DFT results

Compound  Symmetry  Method  Result
Pb$_{2}$(PO$_{4}$)I  P2$_{1}$/c  r²SCAN  O 2p orbital occupancy per atom 5.0; mean energy of the filled oxygen 2p states measured from the valence band edge -3.38 eV; I 5p orbital occupancy per atom 5.4; mean energy of the filled iodine 5p states measured from the valence band edge -0.79 eV
Zr$_{2}$NiPdAu$_{2}$In$_{2}$  P-4m2  r²SCAN  Au 5d orbital occupancy per atom 9.5; centroid of the occupied Au 5d PDOS (E$_{F}$ = 0) -5.48 eV; In 5s orbital occupancy per atom 1.2; centroid of the occupied In 5s PDOS (E$_{F}$ = 0) -6.60 eV; In 5p orbital occupancy per atom 2.6; centroid of the occupied In 5p PDOS (E$_{F}$ = 0) -3.35 eV
BaV$_{8}$O$_{21}$  P-1  r²SCAN  Ba 5p orbital occupancy per atom 5.9; mean energy of the filled barium 5p states measured from the valence band edge -10.37 eV; V 3d orbital occupancy per atom 2.9; mean energy of the filled vanadium 3d states measured from the valence band edge -3.43 eV; O 2p orbital occupancy per atom 4.7; mean energy of the filled oxygen 2p states measured from the valence band edge -2.53 eV
ZrCoNiAl  F-43m  r²SCAN  Al 3p orbital occupancy per atom 2.6; centroid of the occupied Al 3p PDOS (E$_{F}$ = 0) -3.17 eV